Simulation summary

crystal  space group  method  result
Na7PaS6  R3  r2SCAN  conduction-band density-of-states effective mass 27 m_e; N_C (300 K) 3.6e+21 cm^-3; splitting between the lowest and second-lowest conduction bands 0.21 eV; m_h 8.8 m_e; m_dh* 14 m_e; valence-band effective DOS at 300 K 1.3e+21 cm^-3
KFeNbSe3  P21/m  r2SCAN  conduction-band density-of-states effective mass 1.7 m_e; N_C (300 K) 5.7e+19 cm^-3; energy separation to the next conduction band of the same spin 0.09 eV; m_h 1.0 m_e; m_dh* 2.2 m_e; valence-band effective DOS at 300 K 8.1e+19 cm^-3